Ti-site Nb (Nb_Ti) (site 3 of 3) in Al2 C4 Ta3 Ti3 (#156) (site fraction 1/12) was studied in r²SCAN, where its mean density of states in a window of roughly ±0.4 eV centred on EF equals 0.328 states/eV per atom. wurtzite CdSe(10-10) (11.2 Å thick layer) was studied in GGA-PBEsol, where its CBM depth below vacuum equals 4.54 eV. Experimentally, CdSe (wurtzite, P63mc) has an electron affinity of 4.95 eV (300 K).